First-principles data

Formula & Symmetry & Theory & Calculated band gap Eg [eV] \\
\hline
Cl6 Pb1 Ru1 & C2/m, no. 12 & HSE06 & 1.8 \\
K4 Si1 Sn1 Zn2 & Amm2, no. 38 & r2SCAN & 0.5 \\
Ba1 Rh2 Sn2 & P4/nmm, no. 129 & HSE06 & 0.0 \\
Ag2 H6 Ir1 Li1 & P-3m1, no. 164 & HSE06 & 2.5 \\